a-In–Ga–Zn–O with cation ratio In:Ga:Zn = 3:1:2, O atom (bonded to 2 In and 1 Ga; 3.93 Å from the defect) at interstitial H (charge +1; as a hydroxyl; nearest metals Zn at 2.4 Å, Zn at 2.5 Å, Zn at 2.7 Å, Zn at 2.8 Å and Ga at 3.1 Å)
functional: LAK on r2SCAN geometries
remark: such values missed their lab check; a learned potential made the glass
NQCC C_Q for ¹⁷O: 4.63 MHz